Simulation summary

compound & space group & case & theory & result \\
\hline
SiC$_2$ & P$\bar{3}$m1 & biaxially strained by +1% in the (0001) plane & optB86b-vdW & energy relative to the unstrained structure 3.177 meV atom⁻¹; mean in-plane stress (negative in compression) 5.403 GPa \\
ZrPtS$_4$ & P2/m & biaxially strained by +1.5% in the (100) plane & r²SCAN+D3(BJ) & volume per atom 20.9 Å3/atom \\
PbTeO3 & P21/m & +1% uniaxial strain along [010] & r²SCAN+rVV10 & calculated energy gap 2.59 eV \\
rutile-type ZrO2 & P42/mnm & - & PBE & relative energy E$_{rel}$ (reference: Pca21 structure) 19.03 meV atom⁻¹ \\